Relaxed structures from a DFT study of the aqueous cleavage of the Si-O bond of Si(OH)3-OPO(OH)2 (a cluster model of phosphosilicate glass) by two HF; 3 further explicit waters, its parts already together

They can include metastable forms and fragments. Learned potentials proposed many of the starting structures.

The reactants' complex (2 F, 13 H, 10 O, 1 P and 1 Si atoms, singlet), relaxed in B3LYP-D4 in a continuum of water:
27
pbc="F F F"
O -1.692 1.683 -1.855
P -0.479 0.757 -1.59
O -0.98 -0.705 -1.83
O 0.667 1.172 -2.45
O -0.077 0.851 -0.075
Si -0.41 0.62 1.524
O -1.721 1.485 1.962
O -0.784 -0.968 1.614
O 0.863 1.081 2.396
F 2.923 0.315 -2.386
F 3.101 -0.12 1.735
O 2.872 -1.375 -0.263
O -3.602 1.593 -0.167
O 0.362 -2.432 -0.417
H -0.447 -1.444 -1.387
H 1.976 0.67 -2.413
H -4.131 0.78 -0.212
H -1.016 -1.361 2.47
H 1.743 0.669 2.197
H 0.229 -3.387 -0.52
H -2.498 1.614 -1.214
H 1.979 -1.802 -0.319
H 2.931 -0.775 -1.041
H -3.118 1.542 0.685
H -1.617 2.392 2.292
H 2.986 -0.681 0.83
H -0.059 -2.173 0.434

The products' complex (2 F, 13 H, 10 O, 1 P and 1 Si atoms, singlet), relaxed in B3LYP-D4 in a continuum of water:
27
pbc="F F F"
O 0.02 2.236 0.848
P 1.035 2.022 -0.239
O 2.256 1.131 0.243
O 1.715 3.439 -0.489
O 0.495 1.445 -1.539
Si 0.749 -2.067 -0.979
O -0.782 -2.515 -0.721
O 1.016 -1.093 -2.244
O 1.443 -1.401 0.342
F -2.487 -0.607 -0.263
F 1.508 -3.439 -1.333
O 0.194 -1.482 2.717
O -1.93 1.049 -1.945
O -1.423 0.386 1.754
H 2.031 0.159 0.308
H 2.36 3.46 -1.217
H -1.472 -1.817 -0.555
H 0.881 -0.122 -2.083
H 1.023 -1.52 1.235
H -2.217 0.337 -1.222
H -2.454 1.857 -1.802
H -0.243 -2.31 2.977
H -0.813 1.147 1.384
H -0.916 1.278 -1.771
H 0.732 -1.217 3.481
H -0.831 -0.314 2.164
H -1.893 -0.042 0.948

An intermediate (2 F, 13 H, 10 O, 1 P and 1 Si atoms, singlet), relaxed in B3LYP-D4 in a continuum of water:
27
pbc="F F F"
O -0.966 -2.826 -0.068
P -1.266 -1.425 -0.524
O -2.487 -0.891 0.295
O -1.664 -1.426 -2.053
O -0.09 -0.462 -0.358
Si 0.842 0.824 -1.168
O 0.162 1.913 -0.074
O 2.231 0.009 -0.668
O 0.065 0.448 -2.603
F 0.792 -3.238 1.486
F 1.759 2.045 -1.918
O 2.066 -0.985 1.711
O -2.546 1.681 0.389
O 0.473 0.837 2.517
H -3.036 2.093 -0.34
H -1.119 -0.741 -2.54
H 0.476 2.826 -0.166
H 3.066 0.449 -0.889
H 0.305 0.976 -3.379
H 1.593 -1.867 1.654
H -0.378 0.489 2.829
H 2.205 -0.656 0.753
H 1.408 -0.298 2.127
H -2.583 0.129 0.307
H -1.594 1.874 0.21
H 0.012 -3.068 0.806
H 0.271 1.289 1.665

The products' complex (2 F, 13 H, 10 O, 1 P and 1 Si atoms, singlet), relaxed in B3LYP-D4 in a continuum of water:
27
pbc="F F F"
O 0.004 2.274 0.78
P 1.085 2.001 -0.291
O 2.214 1.089 0.311
O 1.786 3.384 -0.567
O 0.559 1.458 -1.585
Si 0.751 -2.089 -0.977
O -0.782 -2.543 -0.742
O 1.033 -1.125 -2.246
O 1.417 -1.408 0.352
F -2.527 -0.627 -0.495
F 1.524 -3.459 -1.303
O 0.214 -1.578 2.71
O -1.929 1.009 -2.084
O -1.404 0.44 1.674
H 1.974 0.111 0.36
H 2.093 3.874 0.218
H -1.484 -1.845 -0.647
H 0.907 -0.153 -2.109
H 0.998 -1.55 1.248
H -2.244 0.233 -1.323
H -2.464 1.812 -1.964
H -0.225 -2.414 2.938
H -0.58 1.459 1.157
H -0.962 1.257 -1.89
H 0.762 -1.354 3.479
H -0.857 -0.268 2.085
H -1.866 0.013 0.912
